At the r²SCAN level, VZrHfN3 (P3m1) (remark: doubtful) shows a density of states within about 0.4 eV of the Fermi energy of 0.549 states/eV per atom.
According to MACE-MPA-0 (machine-learned potential), ZrHfSr2O6 (P21/c) (+0.8% biaxial strain in the (001) plane) has an average volume per atom of 14.3 Å^3/atom.